{"compound": "MoSnS2Se2", "space_group": "Pm", "method": "BEEF-vdW", "calculated band gap [eV]": 0.00}
{"compound": "RuCa2O4", "space_group": "Cmce", "system": "pressure: 4 GPa", "method": "HSE06", "calculated band gap [eV]": 0.00}
{"compound": "Sn2Ni3Cu2", "space_group": "Cm", "system": "applied [100]–[010] shear of +1.5%", "method": "r²SCAN", "calculated band gap [eV]": 0.00}
{"compound": "hexagonal WSi2", "space_group": "P6222", "system": "uniaxial [1-100] strain of -0.8%", "method": "HSE06", "calculated band gap [eV]": 0.43, "lab value": "WSi2 (hexagonal, P6222): band gap 0.4 eV (film, from temperature dependence of resistivity, resistivity versus temperature)"}
{"compound": "P", "space_group": "Pa-3", "system": "pressure: 6 GPa", "method": "HSEsol", "calculated band gap [eV]": 0.00, "lab value": "P (black phosphorus) at ambient pressure: band gap 0.3 eV (layered)"}
{"compound": "Mg3BN3", "space_group": "P4/mmm", "system": "biaxially strained by +1.5% in the (100) plane, cell otherwise fixed", "method": "LDA", "calculated band gap [eV]": 0.27}
{"compound": "CuIn2SbSe2", "space_group": "I-4m2", "method": "HSE06", "calculated band gap [eV]": 0.26}
{"compound": "RuCo6Ag3", "space_group": "P3m1", "system": "+1.2% uniaxial strain along [1-100]", "method": "HSE06", "calculated band gap [eV]": 0.00}
{"compound": "Na2BeSnP2", "space_group": "P3m1", "method": "HSE06", "calculated band gap [eV]": 1.41}
{"compound": "PtRu5W2", "space_group": "Amm2", "method": "HSE06", "calculated band gap [eV]": 0.00}
{"compound": "C18H10I2O2S2", "space_group": "P21/c", "method": "M05-2X", "calculated band gap [eV]": 4.29}
{"compound": "Ga3B4N4P3", "space_group": "R3m", "system": "cell parameters taken from Al3B4N4P3", "method": "vdW-DF-cx", "calculated band gap [eV]": 0.00}
{"compound": "AlIn5P5Sb", "space_group": "Pmm2", "system": "[100] axis strained by +2%, remaining dimensions unchanged", "method": "r²SCAN", "calculated band gap [eV]": 0.49}
{"compound": "AlMoF6", "space_group": "Fm-3m", "method": "SCAN", "calculated band gap [eV]": 3.03}
{"compound": "L12 Pd3V", "system": "uniaxial [001] strain of +4.5%", "method": "TPSS", "calculated band gap [eV]": 0.00}
{"compound": "BiTiBaNaO6", "space_group": "F-43m", "system": "biaxially strained by +1% in the (001) plane", "method": "evGW0@r2SCAN", "calculated band gap [eV]": 2.60}
{"compound": "Pd12MnHf3", "space_group": "P4/mmm", "system": "applied [001]–[110] shear of +1.5%", "method": "HISS", "calculated band gap [eV]": 0.00}
{"compound": "Ta2Mg2O7", "space_group": "Fd-3m", "method": "HSE06", "calculated band gap [eV]": 4.52}
{"compound": "Zr2Co2Cu", "space_group": "C2/c", "method": "r2SCAN+rVV10", "calculated band gap [eV]": 0.00}
{"compound": "Zn2In2GaGe", "space_group": "P-1", "system": "P-1 order with 33% unlike pairs", "method": "PBEsol", "calculated band gap [eV]": 0.00}
{"compound": "CdPb3Zn2O6", "space_group": "Cmm2", "system": "on the lattice of CdSn3Zn2O6", "method": "GW (G0W0 from r2SCAN)", "calculated band gap [eV]": 0.70}
{"compound": "CdClI", "space_group": "Cm", "system": "Cm configuration, 50% heteroatomic pairs", "method": "rev-vdW-DF2", "calculated band gap [eV]": 1.80}
{"compound": "Y2LaCaTe4", "space_group": "P2/m", "method": "BEEF-vdW", "calculated band gap [eV]": 0.00}
{"compound": "Au3PdCsC6N6", "space_group": "P312", "method": "r²SCAN", "calculated band gap [eV]": 0.00}